Ru3Ir2NiAl2, (110) film, about 8 Å thick (on the ordered crystal's own axes) / vdW-DF-cx / workfunction 5.16 eV
Sc3GaO (Cmcm), (110) surface, 6.4 Å film / r2SCAN+D3(BJ)-ATM / workfunction 3.15 eV
(110) tetragonal Mg3HfAu4 surface (P4/mmm, tetragonal), thickness t = 6.9 Å / GGA-PBEsol / workfunction 4.03 eV
HfAgZn (P-6m2), (11-20) surface, 11.3 Å film / HSE / workfunction 4.45 eV
Sc3Mo4 (I4/mmm), (100) surface, 7.9 Å film / BEEF-vdW / workfunction 3.66 eV
Sc5Bi4Se, (001) film, about 15 Å thick (on the ordered crystal's own axes), with As for the outermost Bi / GGA-PBEsol / workfunction 3.68 eV
(110) tetragonal Hf3Ru2Ni surface (P4/mmm, tetragonal), thickness t = 4.5 Å / r²SCAN / workfunction 4.00 eV
La3RhSe2, (001) film, about 9 Å thick (on the ordered crystal's own axes), with S for the outermost Se / BLYP / workfunction 2.01 eV
(10-10) hexagonal LaCuGa surface (P-62m, hexagonal), thickness t = 18.2 Å / HSE / workfunction 2.75 eV
(10-10) hexagonal WCr2 surface (P63/mmc, hexagonal), thickness t = 12.4 Å / HSE / workfunction 4.49 eV
BaSrBiF2 (I4mm), (100) surface, 6.2 Å film / HSE / workfunction 2.71 eV
CaAg2Ga (R-3m), (10-10) surface, 7.8 Å film / HSE / workfunction 3.55 eV
Nb4CoAs (P4/mcc), (101) surface, 7.8 Å film / GGA-PBEsol / workfunction 4.16 eV
(11-20) rhombohedral Ba2NiCu surface (R3m, rhombohedral), thickness t = 6.4 Å / r2SCAN+rVV10 / workfunction 2.51 eV
AuCu2SiS4 (I-42m), (100) surface, 5.4 Å film / r²SCAN / workfunction 6.18 eV
(101) tetragonal Hf2MnB2 surface (P4/mbm, tetragonal), thickness t = 8.7 Å / r²SCAN (remark: doubtful) / workfunction 3.62 eV
(100) monoclinic W5Mo4 surface (C2/m, monoclinic), thickness t = 18.9 Å / HSE / workfunction 3.92 eV
(110) tetragonal FeNiZn2 surface (P4/mmm, tetragonal), thickness t = 5.5 Å / r2SCAN+rVV10 / workfunction 4.54 eV
NbIr (P4/mmm), (101) surface, 4.6 Å film / r2SCAN+SOC (remark: doubtful: the cells may differ in a second way, such as a distortion that only some of them made, so their differences needn't come from the stated change) / workfunction 4.31 eV
monoclinic Hf2TiSe4Te2 (Cm, monoclinic), freestanding sheet, 2-layer-thick film / r2SCAN+D3(BJ) (remark: doubtful) / workfunction 5.11 eV
(100) tetragonal HfRuPtSi2 surface (I-4m2, tetragonal), thickness t = 5.9 Å / r2SCAN+rVV10+SOC / workfunction 4.79 eV
Y2OBr2, V_Y[0] center (13-fold site) in a sheet, cell size N_atoms = 20 / GGA-PBEsol (remark: doubtful) / workfunction 4.26 eV
NiSbAs (Pmn21), (110) surface, 8.9 Å film / GGA-PBEsol / workfunction 4.63 eV
(100) tetragonal LaAuAgGe2 surface (I-4m2, tetragonal), thickness t = 6.5 Å / r2SCAN+SOC / workfunction 3.95 eV